Simulation summary

TiLiKO3 (space group C2/c) by DFT (r2SCAN) → calculated band gap Eg 3.92 eV
CuCaBa (space group Cmcm) by r²SCAN+rVV10 → calculated band gap Eg 0.00 eV
Mn31AgN32 (space group I4/mmm) by DFT (r2SCAN) → K0 212 GPa
Co3MnB4 (space group P21/m) by DFT (r2SCAN) → mean atomic volume 7.8 Å^3/atom
Ba3N (space group P63/mcm) by r²SCAN+rVV10 → net spin moment 0.00 μB per atom
GaBi15Gd16O48 (space group R3) by DFT (r2SCAN) → shear modulus μ 37 GPa, E-modulus 95 GPa
(111) Au5Pm surface (space group F-43m) by DFT (r2SCAN) → surface formation energy 0.94 J m⁻²
NaCN2H (space group Pbcm) by DFT (r2SCAN) → shear modulus μ 16 GPa, E-modulus 42 GPa
ReZrSi (space group Pnma) by DFT (r2SCAN) → mean atomic volume 16.2 Å^3/atom
Sn7Ti8CuF48 (space group I4/mmm) by PBE0 → heat of formation -3.08 eV/atom
Ni7Co4Fe (space group P-1), pair: Co Ni by a learned potential, in random cells that it relaxed and DFT didn't → ordering energy ΔE_ord from a machine-learned interatomic potential, in cells optimised with that potential and not with DFT 3 meV atom⁻¹
(10-10) Pb3Lu5 surface (space group P63/mcm) by DFT (r2SCAN) → work function 4.29 eV